Simulation summary

Formula, System, Theory, Remark, "Adsorption energy, defined as E(adsorbate/surface) − E(surface) − E(free adsorbate) [eV]"
"W(NtBu)2(NMe2)2 adsorbed on 4H-SiC(0001), with one OH on each top Si atom", "coverage 0.56 per nm², intact", r2SCAN+rVV10, not checked against measurements; an idealized termination, -0.82